1. iodine-modified NiSi(010) (initially bare, 10.6 adsorbed I/nm², Pnma indexing with b as the smallest lattice constant), removal of one surface atom as NiI(g), 1.13 nm² cell: RPBE//r2SCAN+rVV10 (remark: not checked against measurements; a rebuilt layer, which a real surface needn't reach; an upper bound; the starting surface has a lower form) ΔE<sub>rem</sub> (minimum over sites found, any ligands supplied by the surface) 2.59 eV
2. half-Heusler MgPdSb [F-43m, No. 216], r2SCAN structure: PBEsol + Boltzmann transport with a constant mean free path (remark: the same calculation in r2SCAN missed its lab check) apparent carrier density 1/(e·abs(⟨R<sub>H</sub>⟩)) at 295 K 2.76 ×10²² cm⁻³, Hall mobility per nanometre of carrier mean free path (T = 295 K) 1.98 cm2/V·s